Task: estimate the DFT-PBEsol result for a (111) film of La6In2N (about 12 Å thick (on the ordered crystal's own axes)).
Answer: cell parameter a 7.137 angstrom, average nearest-neighbor distance ⟨dNN⟩ 2.694 angstrom and geometric thickness (center to center of the outermost atoms) 8.729 angstrom

Q: What does DFT-PBEsol give for Mn incorporated on the Co sublattice (Mn_Co) in tetragonal CoCu2Al2 in I4mm (1 in 5)?
A: The density of states within about 0.4 eV of the Fermi energy is 0.463 states/eV per atom, the spin polarisation of the electronic states near the Fermi level is -4.86 %, the net spin magnetic moment per cell is 4.543 μ_B and the maximum local spin moment is 2.951 μ_B.